Simulation summary

Within transition-state theory on HSE06-D3(BJ)//r2SCAN+rVV10, the reaction O-SiHMe2* + O3 → O-SiHMe(OOOMe)* (oxidant's insertion; following O-H* + SiH2Me2 → O-SiHMe2* + H2; the grafted Si is bonded to one O of the surface) on α-cristobalite SiO2(101) with 4.9 single silanols per nm² (1.63 nm² cell) (remark: not checked against measurements; a lower path may exist; a spin crossing wasn't calculated; one determinant describes ozone poorly; other bonds change too) is found to have a lg(r/s⁻¹) per free surface site, gas → TS, 1 Torr, 100 °C of -10.4, a lg(r/s⁻¹) per free surface site, gas → TS, 1 Torr, 200 °C of -7.8, a lg(r/s⁻¹) per free surface site, gas → TS, 1 Torr, 300 °C of -6.0, a lg(r/s⁻¹) per free surface site, gas → TS, 1 Torr, 400 °C of -4.8, a log10 of the rate constant in s⁻¹ from the adsorbed state at 100 °C of -3.4 and a log10 of the rate constant in s⁻¹ from the adsorbed state at 200 °C of -0.2.